Computed values

## ordered In0.875Ga0.125P0.125Sb0.875 in Cm
r2SCAN results
ΔH_f: -0.24 eV per atom